Al₂O₃ (amorphous, 7.2 surface F per nm²), Cl atom (bonded to Si; one of 2 alike) of intact adsorbed SiHCl3, adsorption density 0.90 nm⁻²; r²SCAN ΔSCF on r²SCAN+rVV10 geometries (remark: its lab check passed, but had no case like this; one small patch, and a learned potential made the glass; the surface is metastable, as it has a lower form; at best metastable, as a reacted form is lower); Cl 2p3/2 BE (vs. E_vac of the adsorbate-free surface, one-point calibration to experiment) 206.56 eV
bare, unpassivated (1̄11) surface of the monoclinic polymorph of HfO₂, Cl atom (in Cl3Si; bonded to Si; one of 2 alike) of the adsorbed product of the step SiCl4 → SiCl3* + Cl*, adsorption density 0.76 nm⁻²; PBEsol ΔSCF on r²SCAN+rVV10 geometries (remark: its lab check passed, but had no case like this; the product may have lower forms); Cl 2p3/2 BE (vs. E_vac of the adsorbate-free surface, one-point calibration to experiment) 205.59 eV
bare W(110), Cl atom (bonded to 3 W of the surface; one of 3 alike) of the adsorbed product of the step TiCl2* → TiCl* + Cl* (earlier: TiCl4 dissociates at its bond to Cl, then the fragment gives Cl to the face), coverage 0.88 per nm²; RPBE ΔSCF on r²SCAN+rVV10 geometries (remark: its lab check passed, but had no case like this; the product may have lower forms); Cl 2p3/2 core-level binding energy relative to E_F (calibrated against one experimental peak) 199.62 eV
TaN(100) (cubic, clean, distorted), Cl atom (bonded to Si, and to Ta of the surface; one of 3 alike) of intact adsorbed SiCl4, adsorption density 0.65 nm⁻²; PBEsol ΔSCF on r²SCAN+rVV10 geometries (remark: its lab check passed, but had no case like this; the thin slab distorts; the surface is metastable, as it has a lower form; partly dissociated, with a bond stretched by over 18%; the slab is probably too thin, so it may be 0.4 eV off; at best metastable, as a reacted form is lower); Cl 2p3/2 core-level binding energy relative to E_F (calibrated against one experimental peak) 199.27 eV
clean NiSi(010) slab (Miller indices referred to the Pnma cell with b shortest), Cl atom (in Cl3Nb; bonded to Nb, and to Si of the surface; Cl-Nb 2.54 Å, Cl-surface Si 2.28 Å) of reacted NbCl5 (split into Cl3Nb (on Ni and Si), Cl (on Si) and Cl (on Ni and Si)), adsorption density 0.89 nm⁻²; PBEsol ΔSCF on r²SCAN+rVV10 geometries (remark: its lab check passed, but had no case like this; the thin slab distorts; the surface is metastable, as it has a lower form; other products may be lower); Cl 2p3/2 core-level binding energy relative to E_F (calibrated against one experimental peak) 198.92 eV
bare monoclinic ZrO2(-111), Cl atom (in Cl3Ge; bonded to Ge, and to Zr of the surface; one of 2 alike) of reacted GeCl4 (split into Cl3Ge (on O and Zr) and Cl (on Zr)), coverage 0.75 per nm²; PBEsol ΔSCF on r²SCAN+rVV10 geometries (remark: its lab check passed, but had no case like this; other products may be lower); Cl 2p3/2 BE (vs. E_vac of the adsorbate-free surface, one-point calibration to experiment) 205.33 eV